DFT results

crystal; symmetry; system; theory; result
CoGe2; Cmce, orthorhombic; -; r2SCAN meta-GGA; "percent change in lattice parameter a per 1% change in volume 0.34; axial strain εb (%) at a volume strain of 1% 0.33; percentage lattice strain Δc/c at 1% volume dilatation 0.33"
SrCaZnP2; Cmc2_1, orthorhombic; T = 300 K; r2SCAN meta-GGA; "κL along a in a single 100 nm grain 2.9 W m⁻¹ K⁻¹; intragranular κ_lat along the b axis (grain size 100 nm) 1.6 W m⁻¹ K⁻¹; single-grain lattice thermal conductivity κl (c axis, 100 nm grain) 2.0 W m⁻¹ K⁻¹"